First-principles data

When MgBeSe2 (space group #122) is calculated with AFQMC on cohesion (with the RPA's size correction), the AFQMC cohesive energy is 3.80 eV/atom and the correlation share of E_coh is 29 %.
When AlSbO4 (space group Cmmm) is calculated with AFQMC on cohesion (with the RPA's size correction), the AFQMC cohesive energy is 5.23 eV/atom and the correlation share of E_coh is 42.1 %.
When ZnBeSe2 (space group #122) is calculated with AFQMC on cohesion (with the RPA's size correction), the AFQMC cohesive energy is 3.465 eV/atom and the correlation share of E_coh is 34 %.
When Zn2OSe (space group #122) is calculated with AFQMC on cohesion (with the RPA's size correction), the AFQMC cohesive energy is 3.234 eV/atom and the correlation share of E_coh is 42 %.
When SiTe (space group Cmc21) is calculated with AFQMC on cohesion (with the RPA's size correction), the AFQMC cohesive energy is 3.619 eV/atom and the correlation share of E_coh is 50 %.
When ordered In0.75Al0.25N (space group #8) is calculated with AFQMC on cohesion (with the RPA's size correction), the AFQMC cohesive energy is 4.28 eV/atom and the correlation share of E_coh is 51 %.
When BeSnP2 (space group I-42d) is calculated with AFQMC on cohesion (with the RPA's size correction), the AFQMC cohesive energy is 3.82 eV/atom and the correlation share of E_coh is 45 %.
When Ag2BeSiS4 (space group #82) is calculated with AFQMC on cohesion (with the RPA's size correction), the AFQMC cohesive energy is 3.972 eV/atom and the correlation share of E_coh is 40 %.
When anti-K2NiF4-type Ba4Sb2O is calculated with AFQMC on cohesion (with the RPA's size correction), the AFQMC cohesive energy is 4.00 eV/atom and the correlation share of E_coh is 40.3 %.
In the lab, AlP (F-43m) shows a cohesive energy of 4.26 eV per atom. We ran AFQMC on cohesion (with the RPA's size correction) on zincblende aluminium phosphide (space group #216) and found that its AFQMC cohesive energy is 4.31 eV/atom and its correlation share of E_coh is 37.9 %.
When Si2BP (space group P2221) is calculated with AFQMC on cohesion (with the RPA's size correction), the AFQMC cohesive energy is 4.79 eV/atom and the correlation share of E_coh is 38 %.
When ZnGaAsS (space group #160) is calculated with AFQMC on cohesion (with the RPA's size correction), the AFQMC cohesive energy is 3.26 eV/atom and the correlation share of E_coh is 43 %.